Computed values

r²SCAN predicts that Zn3GaAl [C2/m] has a colour parameter L* of 93, a CIELAB red-green coordinate a* of 0.00, a colour coordinate b* of -1 and a C* of 1.
r2SCAN+rVV10 gives Rb3ThCl7 [Cm] a formation energy from the elements of -2.4 eV atom⁻¹.
r²SCAN predicts that Ag12ZnAl6 [R-3] has a bulk modulus B0 of 107 GPa.
r2SCAN+rVV10 gives C14H15N3OS2 [P-1] an effective mass of electrons of 4.70 m_0.